compound  symmetry  system  functional  remark  result
Hf3PTe3  P21/m  (010) surface, 9.6 Å film  DFT-r2SCAN  -  mean nearest-neighbor separation 2.630 Å; distance between the top and bottom atomic planes of the slab 8.890 Å; minimum distance between any two atoms 2.428 Å
In₂B₂PAs₃  Cm  (0 1 0) facet, 9.3 Å film  DFT-r2SCAN  -  electron affinity (EA) 3.96 eV
Rb₃RhF₆  P3̄m1  -  SevenNet-0 (machine-learned potential)  -  E_form -2.33 eV atom⁻¹
LaAgMo₂O₈  I4̄  -  DFT (LDA)  -  theoretical VBM–CBM gap 2.40 eV
MgCd₂Se₂Te  P3m1  (112̄0) facet, 4.4 Å film  DFT-r2SCAN  -  surface energy 0.30 J m-2
NbV₂C  Cmcm  -  DFT-HSE06  -  density of states within about 0.4 eV of the Fermi energy 0.331 states/eV per atom
YZnSn  P63/mmc  Ca substituting for Y (next to 6 Zn), 1 in 12  DFT-r2SCAN  doubtful  substitutional energy 0.47 eV
Sc3SnO  C2/m  Bi substituting for Sn, 1 in 6  SG4  -  substitutional energy 0.81 eV
LaScNiS₃  P2₁/m  neutral S monovacancy (6-fold site), 24-atom cell  DFT-r2SCAN  -  largest displacement magnitude among host-lattice atoms 0.550 Å
Ag₅Sn  C2/m  -  PET-OMAD-S (machine-learned potential)  -  min. optical phonon freq. at Γ (imag. as negative) 61.94 cm⁻¹
MnIr3  Pm-3m  -  BEEF-vdW  doubtful: it includes the strain energy of another functional's geometry  E_form -0.17 eV atom⁻¹
HfPt2S6  R-3  -  PET-OMAD-S+D3(BJ) (machine-learned potential)  doubtful: it relaxed to a cell whose proportions differ from the given one's by over 8%  min. optical phonon freq. at Γ (imag. as negative) -41.86 cm⁻¹
Hg2Zn2S3Te  P3m1  (11-20) surface, 4.0 Å film  HISS  -  electron affinity (EA) 3.27 eV
Ga₂Al₂PAs₃  Pmm2  neutral H interstitial, 32-atom cell  r2SCAN+D3(BJ)-ATM  -  theoretical widest DOS gap near the Fermi level E_F 0.957 eV; theoretical occupied-unoccupied gap 0.000 eV
NbPtSi  Pnma  (1 1 0) facet, 6.6 Å film  DFT-PBEsol  doubtful: this method may have relaxed the cell to another structure than the given one  WF 4.44 eV
Zr₄N₃  P1̄  -  DFT-HSE06  -  density of states within about 0.4 eV of the Fermi energy 0.306 states/eV per atom
Hf₄NiGe₄  C2/m  -  DFT-r2SCAN  -  density of states within about 0.2 eV of the Fermi energy 0.468 states/eV per atom
Sr3SiO  Pnma  P substituting for O, 25% P  r2SCAN+rVV10  doubtful: the moment doesn't fit the electron count, so bands are partly filled on this k-mesh  net spin magnetization integrated over the cell 0.667 Bohr magnetons; maximum local spin moment 0.040 Bohr magnetons
TiTa₆Nb₂  P3̄m1  Mo substituting for Nb, 1 in 8  DFT-PBEsol  -  substitutional energy -0.27 eV
InGaAl₃N₅  Imm2  neutral Al monovacancy (site 2 of 3), 50-atom cell  DFT-r2SCAN  doubtful  theoretical widest DOS gap near the Fermi level E_F 1.076 eV
CaFe3O4  Pm-3m  -  DFT-HSE06  doubtful  theoretical VBM–CBM gap 1.53 eV
Ag₂CuAl₂  R3m  (112̄0) facet, 5.7 Å film  DFT-r2SCAN  -  density of states within about 0.2 eV of the Fermi energy 0.208 states/eV per atom
La₂FeIr₄Ge₃  P4̄m2  neutral antisite Ge on the Ir sublattice (site 2 of 3), 30-atom cell  DFT-r2SCAN  not the ground state  mean radial displacement of the defect's first coordination shell (positive outward) 0.073 Å; largest displacement magnitude among host-lattice atoms 0.078 Å
Sc₃RhCo₂  P4/mmm  (1 0 1) facet, 11.8 Å film  vdW-DF  -  spin polarization near E_F 7.30 %; maximum local spin moment 1.376 Bohr magnetons
Mg₂ZnS₂Se  Cmc2₁  Ga substituting for Zn, 1 in 8  DFT-r2SCAN  -  net spin magnetization integrated over the cell 1 Bohr magnetons; maximum local spin moment 0.269 Bohr magnetons
TiGeO4  P21212  neutral O vacancy (next to 1 Ge and 2 Ti), 24-atom cell  DD-RSH-CAM  -  theoretical widest DOS gap near the Fermi level E_F 3.408 eV; theoretical occupied-unoccupied gap 3.408 eV
Fe₂Ni₃  C2/m  -  DFT-r2SCAN  -  density of states within about 0.4 eV of the Fermi energy 0.727 states/eV per atom; spin polarization near E_F -62.58 %; Voigt–Reuss–Hill shear modulus 73.38 GPa; Hill Young's modulus E_H 196.0 GPa; maximum local spin moment 3.052 Bohr magnetons; VRH Poisson's ratio 0.336
SrLaZn₂Si₂  P3̄m1  (112̄0) facet, 8.4 Å film  TASK  -  valence band maximum below the vacuum level 2.75 eV
Sc₈RuPtPd₄Zn₂  C2/m  -  DFT-HSE06  -  E_form -0.92 eV atom⁻¹
Ba2CuP2O8  C2/m  (001) surface, 19.8 Å film  DFT-r2SCAN  not the ground state  surface energy 0.37 J m-2
Zr₂TiO₆  P4₂/mnm  (0 0 1) facet, 14.1 Å film  HISS  -  valence band maximum below the vacuum level 5.96 eV
TiPt₂Zn₂  C2/m  (1 0 0) facet, 9.2 Å film  HSEsol  doubtful: it includes the strain energy of another functional's geometry  surface energy 2.01 J m-2